First-principles data

Task: estimate the MACE-MPA-0 (machine-learned potential) result for Nb₄CNS₂ (P3̄m1, no. 164).
Answer: volume 13.5 Å^3/atom

Q: What does DFT (LDA) give for the (0001) surface of Nb2Mn (P-3m1) (5.7 Å film) (remark: doubtful)?
A: The vacuum work function is 3.76 eV.